Simulation summary

With r2SCAN, we obtain for Ca2Ni3PdGe4 (space group #115) a lightness in the CIE L*a*b* color space of 80, an a* of 3, a CIELAB b* of 10 and a C* value in CIELAB color space of 11.